Computed values

EuMg3(BF4)8 (P-1)
functional: r2SCAN+rVV10
shear modulus: 18 GPa
Young's modulus: 43 GPa